Simulation summary

H/Si(001)-(2×1) (fully covered apart from the reacting sites), band of the twist of SiH2 bonded to two Si (mixed with the rock of SiH3 bonded to Si; wag of SiH2 bonded to two Si; one mode per cell) at the reacting site after the step Si2H6(g) → Si2H5* + H* (at the two atoms of one dimer (bare Si and bare Si)), 2.4 nm² cell | rev-vdW-DF2 (remark: not checked against measurements; the product may have lower forms) | infrared intensity (per cell, field normal to the surface): 5.0 km/mol
a-SiO$_{2}$ (4.1 OH/nm²), band of the antisymmetric C-H stretch of CH3 bonded to N (the 3rd highest in wavenumber of 3 such; 2 modes per cell) at the reacting site after the step O-H* + O-Hf(C5H5)(NMe2)2* → (O)2Hf(C5H5)(NMe2)* + HNMe2 (earlier: HfCp(NMe2)3 binds at O-H and loses NMe2 as HNMe2), 1.5 nm² cell | rev-vdW-DF2 (remark: not checked against measurements; one small patch, and a learned potential made the glass; the product may have lower forms) | infrared intensity (per cell, field normal to the surface): 6.5 km/mol
β-Si$_{3}$N$_{4}$(0001) with surface densities of 6.0 nm⁻² for NH$_{2}$ and 6.0 nm⁻² for NH, band of the C-H stretch of CH3 bonded to N (the 2nd highest in wavenumber of 3 such; one mode per cell) at the reacting site after the step N-H* + HfCp(NMe2)3 → N-Hf(C5H5)(NMe2)2* + HNMe2, 1.5 nm² cell | r²SCAN+rVV10 (remark: not checked against measurements; the product may have lower forms) | infrared intensity (per cell, field normal to the surface): 1.0 km/mol
otherwise H-covered Ge(001)-2×1, band of the antisymmetric Ge-H stretch of GeH3 bonded to Ge (2 modes per cell) at the reacting site before the step GeH3* → GeH* + H2(g) (at the two atoms of one dimer (Ge-GeH3 and Ge-H)), 2.6 nm² cell | rev-vdW-DF2 (remark: not checked against measurements) | infrared intensity (per cell, field normal to the surface): 6.9 km/mol